First-principles data

Task: estimate the r²SCAN result for neutral Krᵢ in orthorhombic CsPbCl₃ [Pnma] (40-atom cell, from the pure elements).
Answer: energy of formation 0.68 eV

Task: estimate the PBEsol result for neutral Hᵢ in intermetallic Sr₂In₂Al [C2/m] (30-atom cell).
Answer: N(E) within ~0.4 eV of E_F 0.506 states/eV per atom

Task: estimate the r²SCAN result for Fe_Sn in NaCl-type SnSe (1 in 16) (remark: doubtful: the cells may differ in a second way, such as a distortion that only some of them made, so their differences needn't come from the stated change).
Answer: a-axis length 6.036 Å, average bond length at the dopant site (6 nearest neighbors) 2.917 Å and relative change in volume per atom 0.605 %

Q: What does PBEsol give for neutral V_Sr (20-fold site) in intermetallic SrPd₂Zn [C2/m] (36-atom cell)?
A: The N(E) within ~0.4 eV of E_F is 0.335 states/eV per atom.